DFT results

1. Ti3Nb2N5 in R-3m, no. 166: SevenNet-0 (machine-learned potential) volume 10.2 Å³ per atom